B2NP in No. 187 / rev-vdW-DF2 / E_f: 0.1 eV atom⁻¹
wurtzite SiGe in P63mc, -2.4% uniaxial strain along [11-20] / PET-OMAD-S (machine-learned potential) / mean atomic volume: 21 Å^3/atom
TaNb4CN4 in No. 38, shear strain of +0.75% between the [010] and [100] directions / PET-OMAD-S (machine-learned potential) / energy relative to the unstrained structure: 0.336 meV atom⁻¹ / τ: 1.291 GPa
fluorite-type SrCl2 in No. 225, -2% (001) biaxial strain / r2SCAN+D3(BJ)-ATM / directional harmonic mean hole mass ⟨1/m_h*⟩⁻¹: 1.009 m_e / energy relative to the unstrained structure: 6.236 meV atom⁻¹ / average of the two in-plane principal stresses (tension taken as positive): -1.825 GPa